Calculated properties

| crystal | space group | case | functional | remark | result |
|---|---|---|---|---|---|
| Hf<sub>3</sub>S<sub>3</sub>Se<sub>2</sub>Te | P3m1 | - | LDA | doubtful: it includes the strain energy of another functional's geometry | formation energy from the elements -1.38 eV per atom |
| SrBi2S4 | R-3m | - | LDA | - | formation energy from the elements -0.96 eV per atom |
| Ag<sub>2</sub>CuSbS<sub>4</sub> | I-4 | - | PBEsol | without LO-TO splitting | top zone-centre optical mode 320 cm⁻¹ |
| La<sub>6</sub>Cu<sub>3</sub>Ni | Amm2 | -0.5% strain applied along the [010] axis | PET-OMAD-S (machine-learned potential) | - | energy difference ΔE with respect to the unstrained lattice 0.075 meV atom⁻¹; uniaxial tensile stress (negative in compression) -0.208 GPa |
| ordered Ga<sub>0.5</sub>Al<sub>0.5</sub>N | P3m1 | pressurized to 12 GPa | PBEsol | - | ΔV/V<sub>0</sub> -5.327 % |
| Be<sub>5</sub>Ti | P6/mmm | - | MS2 | - | density of states N(E) averaged over approximately E<sub>F</sub> ± 0.2 eV 0.303 states/eV per atom |
| SnSi3Ge6 | Cm | - | PET-OMat-S (machine-learned potential) | - | atomic volume 23.8 Å³ per atom |
| LaAuZnAs2 | P3m1 | - | HSE06 | - | atomic volume 22.7 Å³ per atom |
| LaZn<sub>4</sub>Si<sub>3</sub> | P4/mmm | - | r2SCAN+SOC | - | atomic volume 17.9 Å³ per atom |
| ScTiPd<sub>2</sub> | P4/mmm | - | HSE06 | doubtful: it includes the strain energy of another functional's geometry | formation energy from the elements -0.78 eV per atom |
| PbSiGe6 | I-4 | +3% biaxial strain in the (001) plane | PBEsol | without LO-TO splitting | top zone-centre optical mode 332 cm⁻¹ |
| SrPbSO<sub>6</sub> | P312 | - | HISS+SOC | - | elastic constant C<sub>33</sub> 125.4 GPa; elastic constant C<sub>44</sub> 41.40 GPa; Poisson's ratio (Voigt–Reuss–Hill average) 0.310; v<sub>L</sub> (polycrystal) 5.522 km/s; speed of sound (shear waves, polycrystal) 2.898 km/s; Debye characteristic temperature from elastic data 409.8 K |
| Ta<sub>3</sub>C<sub>2</sub>As | P6<sub>3</sub>/mmc | - | PBEsol | - | formation energy from the elements -0.62 eV per atom |
| CaLaAuNi | Amm2 | - | PET-OMat-S (machine-learned potential) | - | bulk elastic modulus 48 GPa |
| Ag<sub>2</sub>In<sub>2</sub>Se<sub>3</sub>Te | C2 | - | HSE06 | - | atomic volume 29.7 Å³ per atom |
| LaPtIn<sub>3</sub> | I4mm | - | HSE06 | - | calculated energy band gap 0.00 eV |
| Sr<sub>2</sub>BiO<sub>2</sub> | I4/mmm | - | PBEsol | - | atomic volume 22.6 Å³ per atom |
| InGa<sub>4</sub>NAs<sub>4</sub> | R3m | - | r2SCAN | without LO-TO splitting | top zone-centre optical mode 579 cm⁻¹ |
| InAl<sub>2</sub>B<sub>2</sub>N<sub>5</sub> | Imm2 | +1.5% strain applied along the [001] axis | HSE06 | - | calculated minimum direct band gap 3.476 eV; energy difference ΔE with respect to the unstrained lattice 2.355 meV atom⁻¹; uniaxial tensile stress (negative in compression) 5.586 GPa |
| ordered Cd<sub>0.5</sub>Hg<sub>0.5</sub>Se | Cm | under biaxial strain of -0.75% in the (001) plane | Stillinger-Weber (force field) | - | energy difference ΔE with respect to the unstrained lattice 0.877 meV atom⁻¹; mean in-plane stress (negative in compression) -0.680 GPa |
| BaCaAg2Sn2 | Imm2 | -2.25% biaxial strain in the (100) plane | PBEsol | - | lowest optical-branch frequency at the BZ center (negative for an imaginary mode) 57.96 cm⁻¹ |
| NbNiGe | P4/nmm | with the lattice vectors of ZrNiGe | PBEsol | - | density of states N(E) averaged over approximately E<sub>F</sub> ± 0.2 eV 0.885 states/eV per atom; Drude ħω_p (rms average over x, y and z) 3.255 eV; intraband plasma energy for polarisation parallel to the basal plane 3.267 eV; Drude plasma energy ħω_p along the c axis 3.230 eV; orientationally averaged ρλ figure of merit 13.08 10⁻¹⁶ Ω m²; resistivity–mean free path product in the basal plane 12.83 10⁻¹⁶ Ω m² |
| MgCd<sub>3</sub>Zn<sub>3</sub>Se<sub>7</sub> | R3m | - | r2SCAN+D4 | - | average electron effective mass 0.13 m₀ |
| InGa<sub>3</sub>PAs<sub>3</sub> | Amm2 | - | SevenNet-0 (machine-learned potential) | without LO-TO splitting | top zone-centre optical mode 302 cm⁻¹ |